We ran DFT (r2SCAN) on the (10-14) face of TiNbC2 [R-3m, no. 166] and found that its r2SCAN-calculated hydrogen adsorption energy ΔE_H is 0.04 eV, its r2SCAN-calculated nitrogen adsorption energy ΔE_N is 0.15 eV and its r²SCAN adsorption energy difference ΔE_H* − ΔE_N* is -0.103 eV.
When the (001) face of La2NiRh [Amm2, no. 38] is calculated with DFT (r2SCAN), the r2SCAN-calculated hydrogen adsorption energy ΔE_H is -0.80 eV, the adsorption energy of CO calculated with the r²SCAN functional is -2.245 eV and the r2SCAN adsorption energy of H relative to that of CO is 1.44 eV.
When the (11-22) surface of BiCo2O6 [P-31m] (slab: large) is calculated with DFT (r2SCAN), the r2SCAN-calculated hydrogen adsorption energy ΔE_H is -2.19 eV.
When the (101) face of CuRh2O4 [I4_1/amd, no. 141] is calculated with DFT (r2SCAN), the r2SCAN-calculated hydrogen adsorption energy ΔE_H is -1.39 eV, the r2SCAN-calculated sulfur adsorption energy ΔE_S is -0.57 eV and the r²SCAN adsorption energy difference ΔE_H* − ΔE_S* is -0.82 eV.
We ran DFT (r2SCAN) on the (110) surface of GdNi2Ga [Pna21] (slab: large) and found that its r2SCAN-calculated hydrogen adsorption energy ΔE_H is -0.938 eV, its adsorption energy of CO calculated with the r²SCAN functional is -2.54 eV and its r2SCAN adsorption energy of H relative to that of CO is 1.60 eV.
When the (110) surface of Heusler Cu2TiIn [Fm-3m] (slab: large) is calculated with DFT (r2SCAN), the r2SCAN-calculated hydrogen adsorption energy ΔE_H is -0.76 eV.
When the (10-12) surface of CaHf2P3 [P-3m1] is calculated with DFT (r2SCAN), the r2SCAN-calculated hydrogen adsorption energy ΔE_H is 0.21 eV.
When the (010) face of Zr3CdO [Cmcm, no. 63] (slab: large) is calculated with DFT (r2SCAN), the r2SCAN-calculated hydrogen adsorption energy ΔE_H is -1.35 eV.
When the (20-21) surface of ScPd6Si4 [P-6m2] is calculated with DFT (r2SCAN), the r2SCAN-calculated hydrogen adsorption energy ΔE_H is -0.62 eV, the r2SCAN-calculated sulfur adsorption energy ΔE_S is -1.87 eV and the r²SCAN adsorption energy difference ΔE_H* − ΔE_S* is 1.25 eV.
We ran DFT (r2SCAN) on the (111) face of TiIrBe4 [F-43m, no. 216] and found that its r2SCAN-calculated hydrogen adsorption energy ΔE_H is -1.20 eV, its r2SCAN-calculated nitrogen adsorption energy ΔE_N is -2.18 eV and its r²SCAN adsorption energy difference ΔE_H* − ΔE_N* is 0.978 eV.
When the (0001) face of Zr6CN2 [P-31m, no. 162] is calculated with DFT (r2SCAN), the r2SCAN-calculated hydrogen adsorption energy ΔE_H is -1.44 eV.
When the (201) face of MnNi4Zn3 [P4/mmm, no. 123] (slab: large) is calculated with DFT (r2SCAN), the r2SCAN-calculated hydrogen adsorption energy ΔE_H is -0.812 eV, the adsorption energy of CO calculated with the r²SCAN functional is -1.77 eV and the r2SCAN adsorption energy of H relative to that of CO is 0.96 eV.
When Sr2Cu5Al5 [Cmmm] (slab: large) is calculated with DFT (r2SCAN) (remark: −0.81 eV on another face), the r2SCAN-calculated hydrogen adsorption energy ΔE_H is -0.544 eV.
When the (001) face of ε-Cu3Sb is calculated with DFT (r2SCAN), the r2SCAN-calculated hydrogen adsorption energy ΔE_H is -0.444 eV.
When the (11-21) surface of NbMnGe [P-62m] is calculated with DFT (r2SCAN), the r2SCAN-calculated hydrogen adsorption energy ΔE_H is -1.03 eV, the adsorption energy of OH calculated with the r²SCAN functional is -1.745 eV and the r2SCAN adsorption energy of H relative to that of OH is 0.71 eV.
When the (111) face of Mn3Ni20P6 [Fm-3m, no. 225] is calculated with DFT (r2SCAN), the r2SCAN-calculated hydrogen adsorption energy ΔE_H is 0.06 eV, the r2SCAN-calculated oxygen adsorption energy ΔE_O is 0.39 eV and the r²SCAN adsorption energy difference ΔE_H* − ΔE_O* is -0.32 eV.